First-principles data

* baddeleyite (ZrO2), Gd-for-Zr substitution, in the growth regime where the defect forms most readily: r²SCAN with HSE06 band edges formation energy ΔE_f with the Fermi level at the center of the bandgap 0.20 eV
* Sr2GaNbO6 (space group I4/m), W on Nb's site, in the growth that favours it most: r²SCAN with HSE06 band edges (remark: further charges may be stable) formation energy ΔE_f with the Fermi level at the center of the bandgap -0.88 eV